Ba2SrIrO6 (C2/m) was studied in DFT (r2SCAN), where its lowest Γ-point optical vibrational wavenumber equals 54 cm-1.